Within DFT-PBEsol, Ag1 Al1 Cd2 S4 (I-42m, tetragonal) is found to have an elastic constant C33 of 79.18 GPa, an elastic constant C44 of 26.64 GPa, a ν (Hill average) of 0.368, an isotropic aggregate VP of 4.551 km s⁻¹, a transverse elastic wave velocity in the polycrystal of 2.079 km s⁻¹ and a θD from the mean sound velocity of 246.6 K.

Within DFT-PBEsol, B6 Y1 Zr2 (P6/mmm, hexagonal) is found to have an elastic constant C33 of 411.9 GPa, an elastic constant C44 of 234.8 GPa, a ν (Hill average) of 0.132, an isotropic aggregate VP of 9.352 km s⁻¹, a transverse elastic wave velocity in the polycrystal of 6.089 km s⁻¹ and a θD from the mean sound velocity of 904.7 K.

Within DFT-PBEsol, Al2 Ba1 Zn2 (I4/mmm, tetragonal) is found to have an elastic constant C33 of 85.91 GPa, an elastic constant C44 of 50.84 GPa, an isotropically averaged Drude plasma energy of 5.330 eV, an ωp (basal plane) of 5.668 eV, a free-carrier plasma energy in the c direction of 4.581 eV and a (ρλ)_avg over directions of 13.25 10⁻¹⁶ Ω m².

C4 Si1 Ti1 W2 (P3m1, trigonal) was studied in HISS, where its elastic constant C33 equals 385.5 GPa, its elastic constant C44 equals 53.45 GPa, its ν (Hill average) equals 0.363, its isotropic aggregate VP equals 6.267 km s⁻¹, its transverse elastic wave velocity in the polycrystal equals 2.906 km s⁻¹ and its θD from the mean sound velocity equals 426.0 K.

Ta2MoWC3 (R3m) was studied in DFT-PBEsol, where its elastic constant C33 equals 514.0 GPa, its elastic constant C44 equals 132.7 GPa, its ν (Hill average) equals 0.291, its isotropic aggregate VP equals 6.098 km s⁻¹, its transverse elastic wave velocity in the polycrystal equals 3.309 km s⁻¹ and its θD from the mean sound velocity equals 485.8 K.

Mo1 Ru2 Ti3 (P4/mmm, tetragonal) was studied in DFT-HSE06, where its elastic constant C33 equals 401.7 GPa, its elastic constant C44 equals 70.22 GPa, its ν (Hill average) equals 0.324, its isotropic aggregate VP equals 6.407 km s⁻¹, its transverse elastic wave velocity in the polycrystal equals 3.272 km s⁻¹ and its θD from the mean sound velocity equals 445.9 K.

Within DFT-PBEsol, C4 Ta1 V1 W2 (R-3m, rhombohedral) is found to have an elastic constant C33 of 568.7 GPa, an elastic constant C44 of 255.7 GPa, a ν (Hill average) of 0.257, an isotropic aggregate VP of 6.901 km s⁻¹, a transverse elastic wave velocity in the polycrystal of 3.947 km s⁻¹ and a θD from the mean sound velocity of 604.9 K.

C5 Mo2 W3 (P-6m2, hexagonal) was studied in DFT-PBEsol, where its elastic constant C33 equals 954.5 GPa, its elastic constant C44 equals 303.2 GPa, its ν (Hill average) equals 0.207, its isotropic aggregate VP equals 7.719 km s⁻¹, its transverse elastic wave velocity in the polycrystal equals 4.691 km s⁻¹ and its θD from the mean sound velocity equals 710.6 K.

As1 Ga1 S4 (I-4, tetragonal) was studied in DFT-PBEsol, where its elastic constant C33 equals 41.02 GPa, its elastic constant C44 equals 23.84 GPa, its ν (Hill average) equals 0.222, its isotropic aggregate VP equals 3.432 km s⁻¹, its transverse elastic wave velocity in the polycrystal equals 2.051 km s⁻¹ and its θD from the mean sound velocity equals 236.8 K.

Within DFT-PBEsol, Ru5 Si4 Ti1 (P4/mmm, tetragonal) is found to have an elastic constant C33 of 489.6 GPa, an elastic constant C44 of 83.98 GPa, a ν (Hill average) of 0.312, an isotropic aggregate VP of 6.942 km s⁻¹, a transverse elastic wave velocity in the polycrystal of 3.628 km s⁻¹ and a θD from the mean sound velocity of 518.1 K.

Ca1 Ga1 Zn3 (I4mm, tetragonal) was studied in DFT-PBEsol, where its elastic constant C33 equals 100.4 GPa, its elastic constant C44 equals 31.12 GPa, its isotropically averaged Drude plasma energy equals 6.739 eV, its ωp (basal plane) equals 6.535 eV, its free-carrier plasma energy in the c direction equals 7.129 eV and its (ρλ)_avg over directions equals 9.912 10⁻¹⁶ Ω m².

Within DFT-PBEsol, C2 F1 Hf3 (P-3m1, trigonal) is found to have an elastic constant C33 of 179.3 GPa, an elastic constant C44 of 33.63 GPa, a ν (Hill average) of 0.330, an isotropic aggregate VP of 4.361 km s⁻¹, a transverse elastic wave velocity in the polycrystal of 2.199 km s⁻¹ and a θD from the mean sound velocity of 311.8 K.

Al1 Ni4 Zn3 (I4/mmm, tetragonal) was studied in DFT-HSE06, where its elastic constant C33 equals 186.0 GPa, its elastic constant C44 equals 116.8 GPa, its ν (Hill average) equals 0.300, its isotropic aggregate VP equals 5.602 km s⁻¹, its transverse elastic wave velocity in the polycrystal equals 2.993 km s⁻¹ and its θD from the mean sound velocity equals 437.2 K.

F6 Hg1 Pt1 (R-3, rhombohedral) was studied in DFT-PBEsol, where its elastic constant C33 equals 51.99 GPa, its elastic constant C44 equals 20.34 GPa, its ν (Hill average) equals 0.333, its isotropic aggregate VP equals 2.408 km s⁻¹, its transverse elastic wave velocity in the polycrystal equals 1.206 km s⁻¹ and its θD from the mean sound velocity equals 165.8 K.

Ag1 Lu1 O1 (P4/nmm, tetragonal) was studied in DFT-HSE06, where its elastic constant C33 equals 113.3 GPa, its elastic constant C44 equals 12.30 GPa, its ν (Hill average) equals 0.328, its isotropic aggregate VP equals 3.491 km s⁻¹, its transverse elastic wave velocity in the polycrystal equals 1.765 km s⁻¹ and its θD from the mean sound velocity equals 225.5 K.

Al1 N2 Ru1 Zr4 (P-6m2, hexagonal) was studied in DFT-PBEsol, where its elastic constant C33 equals 314.5 GPa, its elastic constant C44 equals 77.09 GPa, its ν (Hill average) equals 0.271, its isotropic aggregate VP equals 6.534 km s⁻¹, its transverse elastic wave velocity in the polycrystal equals 3.660 km s⁻¹ and its θD from the mean sound velocity equals 487.7 K.

Within DFT (LDA), As1 Ca1 S3 (R-3, rhombohedral) is found to have an elastic constant C33 of 31.13 GPa, an elastic constant C44 of 12.12 GPa, a max. Γ phonon freq. (computed cell) of 410.7 cm^-1 and a ν (Hill average) of 0.265.

B2 N1 Ni2 Sr1 (I4/mmm, tetragonal) was studied in DFT-HSE06, where its elastic constant C33 equals 276.0 GPa, its elastic constant C44 equals 86.12 GPa, its ν (Hill average) equals 0.276, its isotropic aggregate VP equals 6.572 km s⁻¹, its transverse elastic wave velocity in the polycrystal equals 3.653 km s⁻¹ and its θD from the mean sound velocity equals 541.6 K.

Within DFT-PBEsol, scandium(III) telluride (R-3c, rhombohedral) is found to have an elastic constant C33 of 86.90 GPa, an elastic constant C44 of 32.76 GPa, a ν (Hill average) of 0.296, an isotropic aggregate VP of 3.966 km s⁻¹, a transverse elastic wave velocity in the polycrystal of 2.135 km s⁻¹ and a θD from the mean sound velocity of 230.4 K.

Within DFT-PBEsol, Mg4 O1 P2 (I4/mmm, tetragonal) is found to have an elastic constant C33 of 163.0 GPa, an elastic constant C44 of 53.74 GPa, a ν (Hill average) of 0.233, an isotropic aggregate VP of 7.809 km s⁻¹, a transverse elastic wave velocity in the polycrystal of 4.606 km s⁻¹ and a θD from the mean sound velocity of 610.3 K.

Within GAM, As3 Be4 K1 (P4/mmm, tetragonal) is found to have an elastic constant C33 of 68.68 GPa, an elastic constant C44 of 17.67 GPa, a ν (Hill average) of 0.255, an isotropic aggregate VP of 4.702 km s⁻¹, a transverse elastic wave velocity in the polycrystal of 2.698 km s⁻¹ and a θD from the mean sound velocity of 342.1 K.

Within WC, Ba2 Cl2 Te1 (P-3m1, trigonal) is found to have an elastic constant C33 of 45.14 GPa, an elastic constant C44 of 19.26 GPa, a ν (Hill average) of 0.309, an isotropic aggregate VP of 3.436 km s⁻¹, a transverse elastic wave velocity in the polycrystal of 1.806 km s⁻¹ and a θD from the mean sound velocity of 182.3 K.

MgY2ScP (P4/mmm) was studied in DFT-PBEsol, where its elastic constant C33 equals 145.2 GPa, its elastic constant C44 equals 27.53 GPa, its ν (Hill average) equals 0.241, its isotropic aggregate VP equals 5.771 km s⁻¹, its transverse elastic wave velocity in the polycrystal equals 3.373 km s⁻¹ and its θD from the mean sound velocity equals 369.6 K.

Cu3 La1 Si1 (P4mm, tetragonal) was studied in DFT-PBEsol, where its elastic constant C33 equals 167.0 GPa, its elastic constant C44 equals 54.52 GPa, its isotropically averaged Drude plasma energy equals 4.537 eV, its ωp (basal plane) equals 4.000 eV, its free-carrier plasma energy in the c direction equals 5.455 eV and its (ρλ)_avg over directions equals 12.27 10⁻¹⁶ Ω m².